Crystal  Case  Theory  Remark  Result
amorphous InGaZnO4 quenched at 3 K/ps  O atom (bonded to 1 In, 1 Ga and 2 Zn; 3.92 Å from the defect) at interstitial H (charge +1; as a hydroxyl; nearest metals Ga at 2.5 Å, Zn at 2.7 Å, Zn at 2.7 Å, In at 2.8 Å and Zn at 2.8 Å)  HSE06 on r2SCAN geometries  such values missed their lab check; a learned potential made the glass  ¹⁷O QCC (C_Q) 3.04 MHz
Si substituting for Cu at the (211) twin boundary in θ-CuAl2  with 1.36 solute atoms per square nanometre  PBEsol  not checked against measurements; may include another fault beside the boundary  E_seg (best site, relative to the matching site in bulk CuAl2, negative if bound) -0.18 eV
SiH3⁺ + SnH3 + 2e⁻ fragmentation channel of gas-phase SnH3(SiH3) under electron impact  -  r2SCAN-D4//ωB97X-D3(BJ)  not checked against measurements  thermodynamic threshold (T = 0 K) 10.99 eV
α-quartz SiO2(0001) with 9.7 geminal silanols per nm²  band of the O-H stretch of hydrogen-bonded OH bonded to Si (the higher in wavenumber of 2 such; 7 modes per cell), lateral cell size 1.4 nm²  r2SCAN+rVV10  not checked against measurements  absolute IR intensity A per cell (E-field perpendicular to the surface) 0.7 km/mol